Relaxed structures from a DFT study of these cases:
- an O vacancy with added 2 H near the interface of amorphous HfO2 on amorphous InGaZnO4
- an O vacancy near the interface of amorphous HfO2 on amorphous InGaZnO4

They can include metastable forms and reference structures, such as a clean host or a free molecule. Learned potentials proposed many of the starting structures, and made any amorphous part.

A periodic cell (Ga20H2Hf40In20O159Zn20, charge +2), relaxed in r2SCAN:
261
Lattice="11 0 0 0 11 0 0 0 26.3517" pbc="T T T"
O 7.822 0.952 0.056
O 6.045 8.329 0.137
In 1.774 9.335 0.181
O 4.497 5.571 0.349
O 5.199 10.995 0.467
O 3.381 8.136 0.703
In 9.367 2.254 0.806
Ga 1.04 4.357 0.75
Zn 5.289 1.943 0.962
O 10.889 5.78 0.962
O 0.08 8.23 1.122
Zn 7.098 7.576 1.641
O 7.7 9.66 1.556
In 9.773 9.863 1.731
O 7.062 5.419 1.82
In 4.781 9.463 1.782
O 0.845 10.39 1.844
In 1.973 1.09 1.873
Zn 7.236 0.507 2.029
H 2.13 5.409 1.978
In 3.716 6.376 2.048
O 1.117 3.069 2.166
O 3.796 2.042 2.264
O 6.713 2.398 2.293
Ga 0.149 6.929 2.425
O 8.931 7.303 2.408
O 9.283 0.915 2.576
O 9.255 3.705 2.71
Ga 8.644 5.471 2.833
O 5.326 7.652 2.764
Zn 6.035 4.075 2.905
O 3.202 10.323 2.898
Zn 2.991 3.489 3.202
O 1.692 7.775 3.174
O 5.874 10.777 3.361
O 4.42 4.846 3.524
Ga 1.512 9.723 3.613
Zn 4.243 0.762 3.779
Zn 8.108 2.436 3.829
O 10.497 5.935 3.849
In 0.111 3.904 3.869
H 2.152 7.351 3.945
O 10.334 9.408 3.867
O 1.236 0.685 4.102
O 7.793 5.975 4.518
In 10.195 0.48 4.615
In 9.156 7.755 4.613
O 1.974 4.048 4.729
In 5.66 7.324 4.764
Ga 6.856 10.412 4.844
O 3.455 6.937 4.93
O 6.703 3.335 4.967
O 7.273 8.665 4.983
O 8.154 0.743 5.195
O 10.2 2.664 5.232
O 3.716 1.715 5.358
O 1.979 9.436 5.447
In 3.593 4.946 5.627
Ga 7.231 4.841 5.872
In 1.992 0.67 6.13
Zn 5.381 2.2 6.063
O 5.63 5.757 6.215
O 5.955 0.128 6.291
Ga 2.959 8.106 6.261
O 9.891 7.611 6.55
O 10.94 10.813 6.508
O 4.77 8.496 6.667
Zn 0.365 8.872 6.869
Ga 10.628 3.112 6.981
Ga 7.725 1.036 7.089
O 8.284 4.944 7.377
O 0.037 4.835 7.452
O 1.811 7.493 7.518
Ga 4.882 10.181 7.461
O 0.996 1.981 7.629
O 3.283 4.578 7.619
Ga 9.707 6.156 7.628
O 6.452 2.316 7.658
O 3.116 10.672 7.677
O 9.173 2.22 7.773
Zn 5.579 7.003 7.76
O 8.448 10.626 8.023
Zn 1.699 5.646 8.184
In 10.372 0.448 8.47
O 7.226 7.303 8.681
In 7.777 3.512 8.936
O 0.566 9.595 8.855
O 5.758 10.462 9.01
Zn 2.006 2.314 9.201
Ga 4.191 4.569 9.317
O 4.519 6.483 9.264
In 7.559 9.237 9.262
Ga 2.363 10.017 9.28
O 10.252 6.718 9.352
Zn 5.48 1.422 9.454
O 3.927 2.702 9.548
O 6.088 4.511 10.023
O 3.649 8.936 9.997
O 2.408 5.423 10.137
Ga 10.881 8.384 10.103
O 2.139 0.501 10.281
O 7.162 1.983 10.26
O 10.078 0.981 10.429
O 9.005 4.006 10.586
In 6.336 6.632 10.574
Ga 3.155 7.178 10.56
O 9.254 9.09 10.608
Ga 9.626 5.724 10.803
O 1.341 2.786 10.974
O 1.396 7.944 11.07
O 6.472 8.804 11.072
Ga 4.905 9.859 11.131
O 5.048 0.684 11.305
In 8.29 0.674 11.37
Zn 0.64 0.627 11.578
In 3.385 1.858 11.593
O 8.181 6.477 11.628
Zn 6.764 3.366 11.711
Ga 1.708 4.436 11.682
O 10.993 5.229 11.918
O 4.545 6.767 11.883
O 3.511 3.937 12.137
In 9.858 3.242 12.445
O 0.252 9.949 12.549
In 8.583 8.475 12.57
O 4.214 9.417 12.793
O 7.92 2.188 12.882
Ga 4.473 5.248 12.893
Ga 1.051 8.335 12.97
O 8.025 10.518 13.022
O 10.763 1.563 13.199
O 6.2 4.558 13.151
O 2.617 1.005 13.318
O 2.006 6.69 13.431
O 10.382 7.494 13.366
Zn 5.515 8.27 13.499
O 1.173 3.925 13.597
Zn 7.766 5.816 13.745
O 7.214 7.644 13.853
O 9.377 4.608 13.992
Zn 10.281 10.723 13.965
Hf 0.21 5.733 14.136
Zn 3.265 10.325 14.161
Hf 1.417 2.124 14.466
Hf 7.411 0.968 14.619
O 4.255 5.514 14.72
O 1.841 8.855 14.731
O 5.647 2.254 15.043
Hf 2.986 7.13 15.256
O 4.703 8.215 15.32
Hf 5.674 4.231 15.386
O 8.961 10.876 15.383
O 0.659 0.309 15.518
O 8.42 2.354 15.724
O 7.337 5.217 15.714
O 6.083 10.828 15.715
O 2.871 2.612 15.837
O 1.638 5.66 15.819
O 0.078 2.784 15.928
O 10.189 6.013 15.923
O 3.339 10.73 16.062
Hf 9.191 4.257 16.204
Hf 4.518 1.259 16.503
Hf 9.989 1.147 16.575
Hf 1.305 9.728 16.707
Hf 5.844 9.034 16.763
O 7.522 8.044 16.914
O 2.406 7.845 17.128
O 10.811 8.253 17.129
O 5.366 4.248 17.315
Hf 0.607 6.404 17.442
Hf 1.763 3.335 17.475
O 10.889 4.327 17.648
O 10.47 10.594 17.833
O 5.096 7.39 17.895
O 5.847 1.448 18.022
O 8.316 4.594 17.982
Hf 6.76 6.093 18.107
Hf 9.044 8.745 18.122
O 9.335 1.982 18.311
O 3.465 2.251 18.251
O 2.244 10.239 18.352
O 2.123 5.12 18.544
O 5.101 9.902 18.518
O 7.961 10.392 18.559
O 1.021 1.966 18.665
Hf 3.551 8.473 18.985
Hf 5.218 3.196 19.119
O 8.131 7.158 19.169
Hf 9.835 3.788 19.309
O 10.603 6.085 19.322
Hf 9.656 0.428 19.638
Hf 6.303 0.232 19.723
Hf 2.547 0.823 19.659
O 5.848 5.267 19.669
O 1.675 7.737 19.674
O 9.986 8.851 19.978
O 6.839 2.474 20.14
O 4.547 1.243 20.363
Hf 1.404 5.73 20.363
O 0.487 0.15 20.62
O 8.664 4.782 20.583
O 4.279 7.576 20.645
O 2.981 9.892 20.608
O 4.149 3.807 20.749
O 0.444 4.002 20.744
O 9.66 2.208 20.792
O 8.101 0.145 20.919
Hf 9.281 6.716 20.881
Hf 0.81 9.089 21.018
O 2.259 1.962 21.377
O 5.971 9.899 21.437
Hf 4.705 5.682 21.532
Hf 7.549 3.492 21.705
O 0.188 6.998 21.745
O 7.883 7.805 21.834
Hf 0.374 2.216 21.87
O 2.58 5.895 21.973
O 6.543 5.177 22.249
Hf 4.171 9.185 22.221
Hf 4.116 2.298 22.267
Hf 7.867 9.759 22.373
O 2.09 8.653 22.6
O 10.054 9.517 22.57
O 4.006 0.179 22.828
O 6.16 2.353 22.84
O 8.994 5.671 22.922
O 5.08 7.353 23.094
O 4.196 4.247 23.161
O 8.669 2.929 23.305
Hf 1.563 6.913 23.422
O 0.609 0.805 23.471
Hf 7.287 6.68 23.527
O 0.369 3.367 23.561
O 8.495 0.119 23.97
O 7.247 8.701 24.115
O 3.231 2.108 24.255
Hf 10.368 10.411 24.332
Hf 9.704 4.413 24.367
O 6.112 0.218 24.527
Hf 7.261 1.943 24.552
O 0.114 6.01 24.582
O 3.935 9.232 24.568
O 2.979 6.278 24.705
Hf 4.125 0.227 24.828
O 5.974 5.773 24.846
O 0.631 8.625 24.88
Hf 1.178 2.059 25.016
Hf 4.075 4.235 25.115
Hf 4.61 7.349 25.24
O 8.552 6.277 25.377
O 5.561 2.879 25.642
O 8.246 3.539 25.702
O 9.277 9.253 25.831
Hf 7.24 9.947 25.762
O 10.745 0.834 25.942
Hf 10.22 7.291 25.851
O 10.791 3.401 26.049
O 2.341 3.636 26.038
O 2.394 0.402 26.117
Zn 7.015 4.978 26.291

A periodic cell (Ga20H2Hf40In20O159Zn20, charge +2), relaxed in r2SCAN:
261
Lattice="11 0 0 0 11 0 0 0 26.3517" pbc="T T T"
O 7.8 0.983 0.056
O 6.035 8.34 0.135
In 1.776 9.314 0.146
O 5.195 0.025 0.447
O 4.425 5.592 0.405
Ga 0.903 4.322 0.712
O 3.43 8.192 0.671
In 9.399 2.158 0.808
Zn 5.297 1.967 0.978
O 10.499 5.612 0.994
O 0.276 7.986 1.094
O 7.639 9.715 1.548
Zn 7.039 7.524 1.617
O 7.186 5.405 1.732
H 1.853 5.539 1.777
In 4.834 9.513 1.796
In 9.739 9.621 1.805
O 0.818 10.266 1.823
In 1.923 1.016 1.905
Zn 7.273 0.549 2.066
O 1.114 3.056 2.127
In 3.716 6.511 2.072
O 3.758 2.016 2.231
O 6.69 2.429 2.329
Ga 8.991 5.484 2.288
O 8.861 7.425 2.297
Ga 0.621 6.725 2.374
O 9.309 0.809 2.577
O 9.288 3.626 2.642
O 5.346 7.701 2.819
Zn 6.141 4.197 2.92
O 3.208 10.325 2.886
Zn 3.02 3.513 3.105
O 2.025 7.645 3.187
O 5.866 10.82 3.375
O 4.416 4.907 3.454
Ga 1.571 9.559 3.571
O 10.525 5.917 3.653
Zn 4.228 0.794 3.774
Zn 8.116 2.476 3.836
In 0.107 3.849 3.848
O 10.447 9.296 3.879
O 1.246 0.658 4.067
H 2.758 7.155 4.305
O 7.72 6.046 4.53
In 9.207 7.628 4.505
In 10.212 0.413 4.568
O 1.999 4.155 4.598
In 5.859 7.312 4.774
Ga 6.89 10.439 4.824
O 6.698 3.368 4.963
O 7.395 8.726 4.961
O 3.457 6.926 5.053
O 8.181 0.776 5.183
O 10.222 2.643 5.23
O 3.711 1.752 5.365
O 2.009 9.406 5.432
In 3.641 4.86 5.612
Ga 7.253 4.869 5.863
In 1.997 0.627 6.092
Zn 5.404 2.197 6.055
O 5.605 5.737 6.217
O 5.975 0.144 6.275
Ga 3.004 8.175 6.37
O 9.951 7.532 6.468
O 10.948 10.787 6.479
O 4.839 8.492 6.655
Zn 0.353 8.845 6.819
Ga 10.651 3.086 6.977
Ga 7.756 1.039 7.077
O 0.071 4.809 7.439
O 8.304 4.934 7.372
Ga 4.929 10.184 7.45
O 1.021 1.946 7.609
O 3.288 4.552 7.605
Ga 9.739 6.131 7.604
O 1.842 7.512 7.578
O 3.131 10.584 7.632
O 6.476 2.311 7.652
O 9.198 2.21 7.776
Zn 5.591 6.978 7.759
O 8.461 10.616 8.009
Zn 1.722 5.641 8.173
In 10.389 0.425 8.454
O 7.231 7.297 8.68
O 0.571 9.584 8.833
In 7.79 3.507 8.932
O 5.778 10.464 9.008
Zn 2.025 2.292 9.184
Ga 4.2 4.554 9.31
O 4.52 6.468 9.253
O 10.262 6.703 9.331
In 7.573 9.231 9.258
Ga 2.372 9.987 9.264
Zn 5.498 1.416 9.454
O 3.942 2.687 9.539
O 6.096 4.504 10.016
O 3.666 8.924 9.997
O 2.416 5.405 10.128
Ga 10.894 8.368 10.08
O 2.158 0.482 10.254
O 7.175 1.98 10.261
O 10.092 0.962 10.414
Ga 3.16 7.164 10.55
O 9.023 3.995 10.576
In 6.341 6.626 10.572
O 9.27 9.072 10.597
Ga 9.638 5.716 10.789
O 1.361 2.764 10.96
O 1.404 7.937 11.057
O 6.484 8.8 11.068
Ga 4.913 9.848 11.137
O 5.06 0.673 11.304
In 8.308 0.672 11.367
Zn 0.655 0.624 11.562
In 3.394 1.845 11.586
O 8.191 6.466 11.617
Zn 6.762 3.356 11.709
Ga 1.714 4.417 11.67
O 0.005 5.222 11.906
O 4.548 6.757 11.872
O 3.518 3.927 12.13
In 9.858 3.241 12.446
O 0.272 9.953 12.548
In 8.591 8.466 12.559
O 4.223 9.411 12.801
O 7.924 2.183 12.88
Ga 4.472 5.243 12.888
Ga 1.058 8.334 12.962
O 8.05 10.513 13.019
O 6.199 4.551 13.145
O 10.771 1.563 13.189
O 2.625 1.001 13.315
O 2.013 6.694 13.431
O 10.392 7.491 13.354
Zn 5.525 8.27 13.515
O 1.182 3.921 13.589
Zn 7.767 5.806 13.73
O 7.223 7.636 13.842
O 9.384 4.609 13.984
Zn 10.283 10.724 13.955
Hf 0.219 5.731 14.129
Zn 3.267 10.322 14.165
Hf 1.423 2.121 14.463
Hf 7.417 0.969 14.621
O 4.257 5.517 14.715
O 1.843 8.855 14.735
O 5.652 2.256 15.049
Hf 2.986 7.133 15.261
O 4.707 8.214 15.33
Hf 5.672 4.234 15.388
O 8.968 10.881 15.382
O 0.664 0.31 15.518
O 8.426 2.357 15.719
O 7.339 5.213 15.695
O 6.089 10.83 15.719
O 2.874 2.613 15.836
O 1.641 5.66 15.819
O 0.085 2.788 15.924
O 10.192 6.016 15.913
O 3.346 10.729 16.066
Hf 9.188 4.265 16.197
Hf 4.519 1.263 16.507
Hf 9.995 1.153 16.575
Hf 1.3 9.728 16.71
Hf 5.837 9.043 16.776
O 7.514 8.05 16.921
O 2.399 7.847 17.133
O 10.803 8.256 17.133
O 5.371 4.261 17.321
Hf 0.6 6.406 17.441
Hf 1.76 3.341 17.471
O 10.883 4.331 17.645
O 10.461 10.598 17.835
O 5.086 7.397 17.907
O 5.841 1.452 18.03
O 8.309 4.608 17.972
Hf 6.746 6.1 18.121
Hf 9.037 8.75 18.129
O 9.328 1.989 18.305
O 3.46 2.261 18.254
O 2.239 10.246 18.354
O 2.113 5.127 18.547
O 5.093 9.908 18.533
O 7.951 10.397 18.57
O 1.017 1.968 18.656
Hf 3.539 8.48 18.995
Hf 5.208 3.203 19.125
O 8.115 7.169 19.18
Hf 9.824 3.796 19.304
O 10.592 6.093 19.322
Hf 9.642 0.436 19.638
Hf 6.294 0.236 19.738
Hf 2.538 0.831 19.663
O 5.839 5.276 19.682
O 1.663 7.746 19.684
O 9.976 8.853 19.984
O 6.828 2.48 20.148
O 4.538 1.253 20.37
Hf 1.392 5.738 20.366
O 0.475 0.158 20.617
O 8.643 4.788 20.57
O 2.966 9.903 20.617
O 0.431 4.008 20.738
O 4.265 7.585 20.655
O 9.651 2.216 20.781
O 4.143 3.817 20.758
O 8.095 0.15 20.933
Hf 9.265 6.718 20.887
Hf 0.794 9.1 21.027
O 2.248 1.971 21.382
Hf 4.691 5.695 21.546
O 5.963 9.908 21.453
Hf 7.537 3.507 21.706
O 0.169 6.997 21.758
Hf 0.36 2.224 21.866
O 7.878 7.807 21.857
O 2.562 5.908 21.98
Hf 4.159 9.201 22.229
Hf 4.107 2.311 22.276
O 6.525 5.183 22.269
Hf 7.865 9.759 22.391
O 2.073 8.655 22.608
O 10.046 9.528 22.571
O 3.99 0.202 22.834
O 6.146 2.378 22.853
O 8.982 5.655 22.909
O 5.081 7.372 23.099
O 4.166 4.262 23.17
O 8.673 2.906 23.281
Hf 1.533 6.92 23.43
O 0.603 0.796 23.465
O 0.369 3.368 23.55
Hf 7.271 6.683 23.55
O 8.496 0.101 24.013
O 7.265 8.708 24.141
O 3.25 2.13 24.294
Hf 10.377 10.402 24.348
Hf 9.684 4.405 24.356
O 6.107 0.239 24.525
Hf 7.267 1.953 24.545
O 3.924 9.247 24.543
O 0.111 5.992 24.643
O 2.963 6.302 24.709
Hf 4.12 0.235 24.839
O 5.914 5.787 24.867
O 0.594 8.615 24.865
Hf 1.182 2.043 25.006
Hf 4.022 4.269 25.121
Hf 4.592 7.38 25.246
O 8.511 6.274 25.335
O 5.575 2.977 25.687
O 8.251 3.53 25.672
Hf 7.237 9.973 25.786
O 10.767 0.8 25.936
Hf 10.167 7.275 25.869
O 9.299 9.235 25.917
O 10.752 3.323 26.004
O 2.265 3.7 26.005
O 2.385 0.395 26.117
Zn 6.899 4.843 26.249

A periodic cell (Ga20H2Hf40In20O159Zn20), relaxed in r2SCAN:
261
Lattice="11 0 0 0 11 0 0 0 26.3517" pbc="T T T"
O 6.044 8.313 0.102
In 1.723 9.401 0.138
O 4.424 5.514 0.339
O 5.306 10.975 0.425
O 3.371 8.164 0.65
Ga 0.826 4.136 0.658
O 10.787 5.62 0.926
Zn 5.316 1.924 0.962
In 8.972 2.465 0.997
O 0.236 8.076 1.122
O 7.73 9.719 1.496
Zn 7.07 7.638 1.656
In 4.748 9.5 1.745
O 7.117 5.447 1.814
In 9.802 9.694 1.778
In 1.988 1.084 1.929
O 0.843 10.357 1.863
H 2.009 5.681 2.043
Zn 7.284 0.487 2.119
O 6.887 2.46 2.099
In 3.79 6.408 2.05
O 1.191 3.116 2.189
O 3.859 2.04 2.269
Ga 0.635 6.731 2.328
O 8.878 7.443 2.334
O 9.249 0.943 2.638
O 9.292 3.784 2.734
Ga 8.762 5.597 2.752
O 5.333 7.723 2.767
Zn 6.136 4.083 2.912
O 3.222 10.374 2.903
Zn 3.062 3.469 3.244
O 1.884 7.861 3.237
O 4.463 4.869 3.442
O 5.908 10.809 3.387
Ga 1.537 9.734 3.647
O 10.599 6.024 3.7
Zn 4.275 0.771 3.821
In 0.16 3.963 3.897
O 10.41 9.426 3.891
Zn 8.26 2.486 3.972
H 2.382 7.444 4.003
O 1.257 0.713 4.101
O 7.942 5.997 4.483
In 10.216 0.48 4.62
In 9.252 7.769 4.578
O 2.025 4.109 4.724
In 5.694 7.417 4.789
O 6.738 3.383 4.889
Ga 6.89 10.445 4.886
O 3.506 6.947 4.992
O 7.353 8.705 4.977
O 10.181 2.72 5.224
O 8.184 0.772 5.252
O 3.72 1.764 5.356
O 2.025 9.473 5.492
In 3.697 4.926 5.637
Ga 7.31 4.886 5.817
Zn 5.382 2.283 6.069
In 2.012 0.709 6.151
O 5.715 5.798 6.187
O 5.965 0.168 6.318
Ga 2.993 8.126 6.312
O 9.951 7.64 6.54
O 10.962 10.853 6.526
O 4.807 8.53 6.707
Zn 0.396 8.918 6.884
Ga 10.627 3.154 6.99
Ga 7.732 1.07 7.123
O 0.071 4.876 7.438
O 8.322 4.973 7.36
Ga 4.901 10.22 7.492
O 0.997 2.025 7.649
O 3.315 4.612 7.643
Ga 9.735 6.194 7.623
O 1.849 7.55 7.592
O 6.456 2.364 7.662
O 3.142 10.731 7.717
O 9.184 2.26 7.793
Zn 5.631 7.008 7.758
O 8.465 10.668 8.067
Zn 1.732 5.675 8.166
In 10.387 0.501 8.494
O 7.272 7.308 8.705
In 7.777 3.57 8.926
O 0.578 9.642 8.887
O 5.773 10.482 9.057
Zn 2.015 2.349 9.216
Ga 4.207 4.595 9.329
O 4.554 6.521 9.276
In 7.591 9.247 9.274
Ga 2.38 10.047 9.292
O 10.281 6.74 9.36
Zn 5.49 1.456 9.45
O 3.933 2.721 9.578
O 3.664 8.966 10.02
O 6.088 4.533 10.06
Ga 10.908 8.4 10.108
O 7.172 2.024 10.249
O 2.446 5.443 10.164
O 2.161 0.523 10.317
O 10.068 1.02 10.472
O 9.037 4.025 10.57
In 6.357 6.649 10.581
Ga 3.179 7.204 10.558
O 9.279 9.092 10.637
Ga 9.652 5.741 10.797
O 1.329 2.806 10.993
O 1.417 7.953 11.089
O 6.5 8.814 11.1
Ga 4.94 9.893 11.121
O 5.102 0.718 11.341
In 8.242 0.654 11.342
Zn 0.641 0.625 11.579
In 3.407 1.86 11.602
O 8.201 6.468 11.647
Zn 6.749 3.353 11.713
Ga 1.726 4.453 11.685
O 0.011 5.246 11.926
O 4.564 6.786 11.911
O 3.516 3.932 12.169
In 9.868 3.216 12.389
In 8.583 8.467 12.575
O 0.284 9.961 12.572
O 4.24 9.445 12.786
O 7.914 2.173 12.878
Ga 4.485 5.251 12.89
Ga 1.059 8.334 12.973
O 8.074 10.521 13.042
O 10.767 1.567 13.221
O 6.205 4.546 13.166
O 2.642 1.009 13.334
O 2.011 6.684 13.444
O 10.393 7.501 13.387
Zn 5.511 8.246 13.464
O 1.19 3.93 13.603
Zn 7.78 5.804 13.721
O 7.213 7.63 13.857
Zn 10.243 10.726 13.938
O 9.385 4.584 13.976
Hf 0.207 5.722 14.127
Zn 3.278 10.319 14.156
Hf 1.418 2.126 14.447
Hf 7.42 0.962 14.611
O 4.256 5.5 14.725
O 1.854 8.848 14.737
O 5.653 2.242 15.033
Hf 2.985 7.108 15.257
O 4.694 8.203 15.297
Hf 5.679 4.218 15.368
O 8.964 10.868 15.399
O 0.669 0.303 15.525
O 8.43 2.345 15.715
O 7.334 5.213 15.706
O 6.085 10.82 15.706
O 2.877 2.606 15.831
O 1.635 5.637 15.824
O 0.088 2.78 15.919
O 10.184 6.005 15.916
O 3.357 10.712 16.064
Hf 9.19 4.248 16.183
Hf 4.514 1.257 16.491
Hf 10.005 1.141 16.568
Hf 5.818 9.03 16.741
Hf 1.295 9.71 16.685
O 7.501 8.052 16.88
O 2.397 7.824 17.125
O 10.803 8.242 17.101
O 5.366 4.226 17.303
Hf 0.601 6.392 17.437
Hf 1.753 3.323 17.454
O 10.876 4.309 17.636
O 10.443 10.574 17.827
O 5.078 7.37 17.873
O 5.833 1.429 18.017
O 8.301 4.574 17.958
Hf 6.729 6.069 18.083
Hf 9.026 8.738 18.082
O 3.451 2.24 18.244
O 9.317 1.97 18.296
O 2.23 10.213 18.334
O 2.11 5.101 18.535
O 5.087 9.877 18.517
O 1.006 1.929 18.613
O 7.94 10.377 18.556
Hf 3.525 8.454 18.978
Hf 5.203 3.182 19.113
O 8.106 7.141 19.125
Hf 9.807 3.78 19.29
O 10.58 6.056 19.294
Hf 9.619 0.42 19.619
Hf 2.521 0.801 19.635
Hf 6.277 0.205 19.721
O 5.823 5.254 19.651
O 1.645 7.707 19.657
O 9.963 8.777 19.932
O 6.826 2.467 20.129
O 4.528 1.225 20.345
Hf 1.384 5.707 20.358
O 8.622 4.773 20.546
O 0.453 0.119 20.569
O 4.251 7.55 20.627
O 2.958 9.876 20.595
O 4.122 3.794 20.735
O 0.417 3.981 20.72
O 9.626 2.199 20.777
Hf 9.258 6.699 20.831
O 8.08 0.118 20.916
Hf 0.761 9.066 21.008
O 2.224 1.94 21.341
O 5.953 9.86 21.419
Hf 4.67 5.669 21.527
Hf 7.535 3.477 21.703
O 0.155 6.927 21.731
O 7.858 7.745 21.817
Hf 0.339 2.194 21.857
O 2.558 5.871 21.961
Hf 4.082 2.277 22.247
O 6.498 5.144 22.244
Hf 4.136 9.174 22.218
Hf 7.844 9.705 22.354
O 10.08 9.408 22.464
O 2.058 8.613 22.577
O 4.008 0.169 22.805
O 6.123 2.338 22.797
O 8.939 5.551 22.906
O 5.046 7.338 23.073
O 4.149 4.216 23.162
O 8.635 2.84 23.297
O 0.55 0.733 23.365
Hf 1.51 6.876 23.428
Hf 7.266 6.641 23.523
O 0.314 3.288 23.57
O 8.528 10.984 23.943
O 7.245 8.651 24.091
O 3.155 2.048 24.197
Hf 9.656 4.342 24.349
Hf 10.381 10.256 24.28
O 6.15 0.165 24.451
Hf 7.211 1.928 24.538
O 3.939 9.245 24.524
O 0.083 5.899 24.577
O 2.953 6.26 24.682
Hf 4.176 0.24 24.818
O 5.92 5.778 24.838
O 0.635 8.473 24.842
Hf 1.157 1.864 24.978
Hf 3.979 4.2 25.109
Hf 4.573 7.36 25.223
O 8.531 6.261 25.337
O 5.439 2.753 25.556
O 8.112 3.602 25.656
Hf 7.285 9.937 25.742
O 0.055 0.379 25.832
O 9.301 9.122 25.832
O 2.202 3.603 25.95
Hf 10.229 7.2 25.885
O 10.627 3.047 26.07
O 2.555 0.425 26.189
O 7.892 0.953 26.295
Zn 6.991 5.107 26.293
